DFT results

orthorhombic MnCo<sub>2</sub>Ga<sub>8</sub>(1 1 0) surface (space group Cmmm), 6.4-Å-thick slab
functional: HSE06
calculated bandgap energy: 0.00 eV

orthorhombic La<sub>2</sub>RhSn<sub>4</sub>(1 1 0) surface (space group Amm2), 6.5-Å-thick slab
functional: HSE06
remark: doubtful: the gap is so narrow that the bands may be crossed or inverted
calculated bandgap energy: 0.04 eV

monoclinic MnCo<sub>2</sub>Ni<sub>12</sub> (space group C2/m)
functional: r²SCAN
calculated bandgap energy: 0.00 eV

hexagonal Ca<sub>6</sub>PdBi<sub>2</sub>(10-10) surface (space group P-62m), 7.2-Å-thick slab
functional: r2SCAN+SOC
calculated bandgap energy: 0.00 eV

ZnSiO3 (space group R3c)
functional: LC-ωPBE
calculated bandgap energy: 11.69 eV

rhombohedral trinickel diselenide(10-10) surface (space group R32), 8.6-Å-thick slab
functional: HSEsol
calculated bandgap energy: 0.00 eV

orthorhombic ordered In<sub>0.25</sub>Al<sub>0.75</sub>P (space group Pmm2)
functional: PBEsol
calculated bandgap energy: 1.39 eV

monoclinic MnSe<sub>2</sub>O<sub>5</sub> (space group C2/c)
functional: HSE06
calculated bandgap energy: 3.74 eV

tetragonal Mn<sub>2</sub>Fe<sub>3</sub>Pt<sub>2</sub>Ni<sub>3</sub>(1 1 0) surface (space group P4mm), 7.3-Å-thick slab
functional: HSEsol
remark: not the ground state
calculated bandgap energy: 0.00 eV

Y<sub>2</sub>RuCo, (110)-oriented film, approx. thickness 7 Å, Fe instead of the outermost Co
functional: HSE06
calculated bandgap energy: 0.00 eV

tetragonal CaMnIrGe<sub>2</sub>(1 0 0) surface (space group I-4m2), 6.0-Å-thick slab
functional: v2-sregTM
calculated bandgap energy: 0.00 eV

monoclinic AgCdAlTe<sub>3</sub>(0 1 0) surface (space group Cm), 8.9-Å-thick slab
functional: HSE06
calculated bandgap energy: 2.39 eV

InAl2Sb3 (space group C2), (100) surface, 13.3 Å film
functional: HSE06
calculated bandgap energy: 1.30 eV

tetragonal CdZn<sub>2</sub>SeTe<sub>2</sub> (space group I-4m2)
functional: PBEsol+D3
calculated bandgap energy: 0.94 eV

tetragonal Ir<sub>2</sub>ZnGa (space group P4/mmm)
functional: HSE06
calculated bandgap energy: 0.00 eV

monoclinic AgGaSTe(0 1 0) surface (space group Cc), 12.7-Å-thick slab
functional: HSE06
calculated bandgap energy: 2.17 eV

monoclinic ordered Hf<sub>0.25</sub>Zr<sub>0.75</sub>MoSi (space group Pm)
functional: PBEsol
calculated bandgap energy: 0.00 eV

trigonal K<sub>3</sub>Cl<sub>2</sub>I(11-20) surface (space group P-3m1), 11.4-Å-thick slab
functional: N12-SX
calculated bandgap energy: 4.39 eV

Mo3WReS9Te (space group Cm)
functional: HSEsol
calculated bandgap energy: 0.00 eV

Fe2Co3 (space group R-3m), (10-11) surface, 8.5 Å film
functional: LDA
remark: not the ground state
calculated bandgap energy: 0.00 eV

monoclinic W<sub>2</sub>VSe<sub>6</sub> (space group Cm)
functional: vdW-DF2
calculated bandgap energy: 0.00 eV

orthorhombic YAlN<sub>2</sub>(0 1 0) surface (space group Pna2<sub>1</sub>), 10.5-Å-thick slab
functional: sX-LDA
calculated bandgap energy: 2.66 eV

tetragonal ordered NpAs<sub>0.5</sub>P<sub>0.5</sub> (space group P4/mmm)
functional: r²SCAN
calculated bandgap energy: 0.00 eV

tetragonal Ru<sub>2</sub>CuO<sub>6</sub>(1 0 0) surface (space group P4<sub>2</sub>/mnm), 4.5-Å-thick slab
functional: HSE06
calculated bandgap energy: 0.00 eV

Al3AsSb2 (space group P63mc), (10-10) surface, 11.0 Å film
functional: HSE06
calculated bandgap energy: 1.34 eV

trigonal ordered K<sub>0.5</sub>Na<sub>0.5</sub>CuTe(11-20) surface (space group P-3m1), 8.8-Å-thick slab
functional: r²SCAN
calculated bandgap energy: 1.93 eV

orthorhombic mercury selenide (HgSe) (space group Pmmn), (1 0 0)-oriented surface, 8.7-Å-thick slab
functional: HSE06
calculated bandgap energy: 1.38 eV
lab value: bulk HgSe (F-43m): band gap = 0.0 eV (zero-gap material)

MoNi2Cu (space group P4/mmm), (110) surface, 5.5 Å film
functional: HSE06
calculated bandgap energy: 0.00 eV

cubic Mo<sub>3</sub>Pd<sub>2</sub>N(0 0 1) surface (space group P4<sub>1</sub>32), 5.1-Å-thick slab
functional: HSE06
calculated bandgap energy: 0.00 eV

hexagonal MgScAu<sub>2</sub> (space group P6<sub>3</sub>/mmc)
functional: r²SCAN
calculated bandgap energy: 0.00 eV

monoclinic Gd<sub>3</sub>YSc<sub>4</sub>O<sub>12</sub> (space group Pm)
functional: HSE06
calculated bandgap energy: 6.18 eV

GaAlNAs (space group P2221), (110) surface, 7.1 Å film
functional: HSE06
calculated bandgap energy: 1.44 eV